polar orthorhombic (Pca21) Hf0.5Zr0.5O2 with Ga on 6.25% of the cation sites and compensating vacancies on 1.56% of the O sites, (111) film at +1% biaxial strain, one quasi-random Hf15Zr15Ga2O63 cell, uniform polarization reversal with oxygen crossing the cation planes, through Pbcm by r²SCAN+rVV10 (remark: not checked against measurements) -> switching barrier 150.8 meV per formula unit, energy of the reversed state relative to the start, with the dopants left in place 9.6 meV per formula unit, spontaneous polarization (half the charge switched along c) 72.6 μC/cm², spontaneous polarization (normal to the film) 41.8 μC/cm²
polar orthorhombic (Pca21) Hf0.5Zr0.5O2 with Sc on 6.25% of the cation sites and compensating vacancies on 1.56% of the O sites, (001) film at 0% biaxial strain, one quasi-random Hf15Zr15Sc2O63 cell, uniform polarization reversal with the polar and spacer layers swapping roles by r²SCAN+rVV10 (remark: not checked against measurements) -> switching barrier 54.1 meV per formula unit, energy of the reversed state relative to the start, with the dopants left in place 12.6 meV per formula unit, spontaneous polarization (half the charge switched along c) 49.8 μC/cm²